Simulation summary

amorphous 37Al2O3-42.5HfO2-15.7Y2O3-4.7Sc2O3 (mol%)
functional: r2SCAN meta-GGA
remark: a learned potential made the glass
static k value: 15.719

amorphous 76.5SiO2-12.3Al2O3-11.1La2O3 (mol%)
functional: r2SCAN meta-GGA
remark: a learned potential made the glass
static k value: 8.879